The reaction O-H* + SiMe3(NMe2) + MeNH2 → O-SiMe3* + HNMe2 + MeNH2 (first ligand exchange) on α-cristobalite SiO2(101) with 4.9 single silanols per nm² (1.63 nm² cell) was studied in ωB97M-V//r2SCAN+rVV10 with a CCSD(T) cluster correction (remark: not checked against measurements), where its E_ads of both co-adsorbed molecules before reaction (negative if bound) equals -1.72 eV, its reaction energy with both reactants and products at infinite separation equals -0.88 eV, its reaction energy from separated reactants to adsorbed products, before desorption equals -1.51 eV and its energy cost of releasing both volatile products from the surface into the gas phase equals 0.63 eV.
The etch step (*Si)Ge(OH)3 + HF(g) + H2O(g) → *SiH + GeF(OH)3(g) + H2O(g) (HF breaking the last Ge-Si back bond, with H2O as the proton's relay) on Si(111), with one H on each top Si atom (1.15 nm² cell) was studied in RPBE//r2SCAN+rVV10 (remark: not checked against measurements), where its pre-reaction coadsorption energy of both molecules, negative when bound equals -0.64 eV, its energy of the separated products relative to the separated reactants equals -0.36 eV, its reaction energy from the separated reactants to the adsorbed products, before desorption equals -0.41 eV and its total desorption energy of both volatile products equals 0.05 eV.
The etch step (*Si)2Ge(OH)2 + H2O(g) + H2O(g) → (*Si)Ge(OH)3 + *SiH + H2O(g) (H2O breaking the Ge-Si back bond, with a second H2O as the proton's relay; once the site has reacted with 1 H2O) on H/Si0.5Ge0.5(100)-(2×1) at a coverage of one H on each dimer atom (Ge center, neighbors before reaction O (1.79 Å), O (1.81 Å), Si (2.40 Å) and Si (2.41 Å), scission of the 2.40 Å bond, 1.22 nm² cell) was studied in HSE06-D3(BJ)//r2SCAN+rVV10 (remark: not checked against measurements; one random arrangement of the alloy), where its ΔE_ads of the co-adsorbed reactant pair (negative if favorable) equals -1.04 eV, its E_rxn (non-interacting products minus non-interacting reactants) equals 0.17 eV, its net energy change from separated reactants to separated products at the best site located equals 0.09 eV, its reaction energy from separated reactants to adsorbed products equals -0.27 eV and its E_des of the gaseous product equals 0.44 eV.
Within HSE06-D3(BJ)//r2SCAN+rVV10, the etch step (*Ge)(*GeH)2GeH + HF(g) + H2O(g) → (*Ge)(*GeH)GeHF + *GeH2 + H2O(g) (HF breaking the Ge-Ge chain bond, with H2O as the proton's relay) on H-covered Ge(110) with one adatom bound to each topmost Ge (cell area 1.36 nm²) (remark: not checked against measurements) is found to have a ΔE_ads of the co-adsorbed reactant pair (negative if favorable) of -0.66 eV, an E_rxn (non-interacting products minus non-interacting reactants) of 0.70 eV, a reaction energy from separated reactants to adsorbed products of 0.43 eV and an E_des of the gaseous product of 0.27 eV.
Within rev-vdW-DF2//r2SCAN+rVV10, the etch step (*N)2(*NH)SiF + HF(g) + H2O(g) → (*N)(*NH)SiF2 + *NH + H2O(g) (HF breaking the Si-N back bond (to *N), with H2O as the proton's relay) on amorphous Si3N4 with NH2 and NH surface densities of 4.3 and 4.3 nm⁻² (1.16 nm² slab cell, reaction at the Si with starting bonds of 1.61 Å to F and 1.70, 1.78 and 1.82 Å to N, of which the 1.78 Å one is cleaved) (remark: not checked against measurements; one patch of a glass that a learned potential made; one site of one small amorphous model; the surface is metastable, as it has a lower form) is found to have a ΔE_ads of the co-adsorbed reactant pair (negative if favorable) of -1.33 eV and a net energy change from separated reactants to separated products at the best site located of -1.90 eV.